Computed values

## intermetallic Gd2Au2Sn (No. 127)
DFT-PBEsol results
total magnetic moment per atom: 2.83 μ_B/atom

## Ba2 Cr1 F1 O3 (No. 129)
DFT-r2SCAN results
hole effective mass mh* harmonically averaged over directions: 3.144 mₑ
maximum atom-resolved spin moment: 2.455 μ_B

## Lu2Au2Sn (P42/mnm), (101) surface, 10.5 Å film
SevenNet-0 (machine-learned potential) results
surface energy per unit area: 0.75 J m⁻²

## O7 Si2 Sr1 Ti1 (No. 63), Sb_Si, sublattice concentration 1/8
r²SCAN+rVV10 results
net spin magnetisation per cell: 1 μ_B
maximum atom-resolved spin moment: 0.184 μ_B

## zirconium nickel silicide ZrNiSi (No. 62)
DFT-r2SCAN results
volume per atom: 14.9 A^3/atom

## Cu2 Hg1 S2 Se2 Si1 (No. 42), Ge_Si, sublattice concentration 1/4
DD-r²SCANH results
computed largest gap near EF: 1.103 eV
computed energy separation between the highest filled and lowest empty states: 1.103 eV

## zirconium titanium niobium nitride Zr2TiNbN4 (No. 99), neutral v_N (next to 1 Ti and 5 Zr), 32-atom cell, chemical potentials of the pure elements
DFT-r2SCAN results
E_form: 3.58 eV

## Ni3Ge (I4/mmm), (100) surface, 7.2 Å film
HISS results
computed bandgap: 0.00 eV

## ThRh2B2C (I4/mmm), Ga substituting for B, 1 in 10
OFR2 results
electronic density of states near the Fermi level (within about 0.4 eV): 0.242 states/eV per atom

## Sr5Ca2 (C2/m)
DFT-PBEsol results
formation energy per atom: 0.01 eV/atom

## intermetallic Co4Cu (No. 139)
vdW-DF-cx results
electronic density of states near the Fermi level (within about 0.4 eV): 1.162 states/eV per atom
spin polarization P close to the Fermi level: -63.90 %
maximum atom-resolved spin moment: 1.592 μ_B

## rubidium zinc iodide RbZnI3 (No. 12)
HSEsol results
computed bandgap: 4.09 eV

## barium platinum arsenide BaPt2As2 (No. 139)
HSEsol results
electronic density of states near the Fermi level (within about 0.2 eV): 0.354 states/eV per atom

## Bi1 K1 S1 Te1 (No. 160)
DFT-PBEsol results
elastic stiffness constant C33: 49.58 GPa
elastic stiffness constant C44: 20.27 GPa
isotropic Poisson ratio (VRH): 0.263
aggregate compressional wave velocity VP: 3.264 km/s
vt (polycrystal): 1.852 km/s
Debye temperature derived from elastic moduli: 195.2 K

## Cl2 I1 Rb1 Sn1(001) slab (No. 11), 8.2-Å-thick slab
DFT-r2SCAN results
surface energy per unit area: 0.07 J m⁻²

## BaAgCrTe3 (P21/m), (010) surface, 8.5 Å film
vdW-DF2 results
remark: doubtful: it includes the strain energy of another functional's geometry
surface energy per unit area: 0.36 J m⁻²